Crystal	Space group	Case	Theory	Remark	Result
MoNiB₂	P2₁/m	neutral H interstitial (Hᵢ), 32-atom cell, from the pure elements	r2SCAN	-	formation enthalpy 1.18 eV
TiHf₂TaSe₈	P2/m	substitutional Nb on the Hf site (Nb_Hf) (site 1 of 2), 1 in 4	rVV10	-	density of states within about 0.4 eV of the Fermi energy 0.458 states/eV per atom
PbSnSTe	P2₁/m	(110) facet, 11.0 Å film	HSE06	-	calculated energy gap 1.40 eV
NaBC	P6₃/mmc	(112̄0) facet, 8.4 Å film	r2SCAN	-	electron affinity (EA) 1.67 eV
TaMo₃S₄Se₄	Pm	sheet, 1 layer	LDA	-	density of states within about 0.2 eV of the Fermi energy 0.331 states/eV per atom
Mn₅Fe₂Ni₃	P4/mmm	(110) facet, 4.0 Å film	PBEsol+DMFT	-	maximum PM-phase persistent d-shell moment 3.853 Bohr magnetons; largest unscreened (instantaneous) d-shell local moment 3.945 Bohr magnetons
Na₂LiCoH₆	P3̄m1	(112̄0) facet, 7.5 Å film	HISS	-	electron affinity (EA) 2.26 eV
Hf₅NbN₆	R32	neutral Nb-on-Hf antisite (Nb_Hf) (site 2 of 2), 48-atom cell	rev-vdW-DF2	-	density of states within about 0.4 eV of the Fermi energy 0.297 states/eV per atom
Ag₅Cu₄	I4/mmm	(110) facet, 8.0 Å film	r2SCAN	-	work function φ 4.37 eV
BaFe2H6	P6/mmm	(10-11) surface, 9.2 Å film	r2SCAN	-	film thickness measured between the outermost atomic centers 8.379 Å; min. internuclear distance 1.669 Å
Sr₂AgGa₃	Fmmm	substitutional Si on the Ga site (Si_Ga) (site 1 of 2), 1 in 18	SevenNet-l3i5 (machine-learned potential)	doubtful: it relaxed to a cell whose proportions differ from the given one's by over 8%	energy of substitution 0.02 eV
TaNbNi	Fddd	-	PBEsol	-	density of states within about 0.4 eV of the Fermi energy 1.038 states/eV per atom; Hill shear modulus 73.64 GPa; VRH Young's modulus 198.8 GPa; VRH Poisson's ratio 0.350; longitudinal sound speed in the polycrystalline material 5.136 km/s; transverse acoustic velocity vT in polycrystalline form 2.469 km/s
Ni₄AgIn	F4̄3m	substitutional Pd on the Ag site (Pd_Ag), 1 in 4	r2SCAN	not the ground state; doubtful	density of states within about 0.4 eV of the Fermi energy 0.990 states/eV per atom
Nb2CuAl3	P63/mmc	(10-10) surface, 13.3 Å film	HISS	-	work function φ 4.20 eV
ScMoB₂	Amm2	(010) facet, 8.1 Å film	MACE-MPA-0 (machine-learned potential)	-	E_surf 2.91 J m-2
VCr₂Mn	F4̄3m	-	SevenNet-l3i5 (machine-learned potential)	-	formation energy per atom -0.19 eV/atom